Computed values

Calculations on GeSi2N4 in P2_1/m with PBEsol yield an a of 7.744 Å, a b lattice parameter of 2.966 Å, a c-axis lattice parameter of 7.775 Å, a theoretical density of 3.954 g/cm3, an average nearest-neighbor distance of 1.749 Å and a conventional unit-cell parameter β of 119.6 degrees.

Calculations on a two-dimensional (2D) nanosheet of ordered MoSe0.5S0.5Te with PBE yield a conduction-band effective mass of 0.70 mₑ.

Calculations on a sheet of MoSeTe in Pnma (2 layers) with HSE06 yield a CBM depth below vacuum of 3.7 eV.

With revTPSS, we obtain for a neutral As vacancy (site 1 of 2) in Ga5P2As3 in Cm (30-atom cell, from the pure elements) (remark: doubtful: it includes the strain energy of another functional's geometry) an E_form of 3.3 eV.

With PBE, we obtain for the (010) ordered Cs0.5Rb0.5AuSe surface in Amm2 (10.8 Å film) an E_vac − E_VBM of 4.0 eV.

Calculations on the (111) bcc K surface (12.2 Å film) with r2SCAN (remark: doubtful: it includes the strain energy of another functional's geometry) yield a surface energy per unit area of 0.1 J/m². Experimentally, K (bcc, Im-3m) has a mean surface energy of 0.149 J/m².

With MS2, we obtain for Ge substituting for Ga in a sheet of InGaTe2 (25% Ge) (remark: doubtful) a workfunction of 4.3 eV.

Calculations on a (11-20) film of As (about 10 Å thick, with P for the outermost As) with PBE yield an average nearest-neighbor distance of 2.294 Å, a thickness t measured between outermost atomic centres of 7.027 Å and a nearest-neighbor distance between a substituted site and the rest of the film of 2.447 Å.

Calculations on the (001) surface of SnGeSi in C2/m (16.0 Å film, hydrogen-capped) with PBE yield an E_vac − E_VBM of 4.4 eV.

Calculations on a Ga substitutional on In (next to 1 In and 3 Se) in ordered InSe0.5S0.5 in P6_3mc (1 in 16) with PBE0@PBE yield a calculated largest eigenvalue gap in the neighborhood of the Fermi level of 1.955 eV and a calculated E_LUMO − E_HOMO of 1.955 eV.

With PBE, we obtain for neutral antisite Pb on the Te sublattice in Pb3SeTe2 in P-3m1 (24-atom cell, from the pure elements) an E_form of 2.3 eV.

Calculations on a S substitutional on N in titanium nitride (TiN) in I4/mmm (under -0.75% of biaxial strain in the (001) plane, 1 in 16) with PBEsol yield an a of 2.951 Å, a c-axis lattice parameter of 4.291 Å, an average nearest-neighbor distance at the 6-coordinate dopant site of 2.280 Å and a lattice volume change on a per-atom basis of 1.726 %.